{"formula": "Pd3P", "sg": "Pnma", "case": "(010) surface, 3.7 Å film", "xc": "PBE", "electronic density of states near the Fermi level (within about 0.2 eV) [states/eV per atom]": 0.784}
{"formula": "fluorite-type cobalt disilicide", "sg": "Fm-3m", "case": "(111) surface, 18.6 Å thick film", "xc": "PBE", "electronic density of states near the Fermi level (within about 0.2 eV) [states/eV per atom]": 0.484}